Computed values

Compound; Symmetry; Case; Theory; Remark; Result
aqueous cleavage of the Si-N bond of SiCl(OH)2-NHSiH3 (a cluster model of nitride with leftover Cl) by HF2⁻ with NH4⁺; -; associative mechanism, 3 additional explicit waters, preformed etchant complex at 1 mol/L; ωB97M-V/SMD//B3LYP-D4; this method missed its lab check; relative Gibbs energy of the post-reaction complex (25 °C, separated reactants as zero) -49.0 kJ mol⁻¹
CoSi2 (cobalt disilicide); Fm-3m, No. 225; P trapped at a vacancy of Si; r2SCAN+rVV10 on rescaled r2SCAN geometries; not checked against measurements; "log₁₀(N_vac/N_host) for a trapped P fraction of 0.5 at T = 100 °C -48.1; log₁₀(N_vac/N_host) for a trapped P fraction of 0.5 at T = 400 °C -26.5; log₁₀(N_vac/N_host) for a trapped P fraction of 0.5 at T = 800 °C -16.5"